DFT results

compound, symmetry, method, atomic volume [Å³/atom]
ZrFe4Al8, "I4/mmm, no. 139", r²SCAN, 14.1